First-principles data

1. CdSnS3 [R-3]: MACE-MPA-0+D3(BJ) (machine-learned potential) bulk modulus B 70 GPa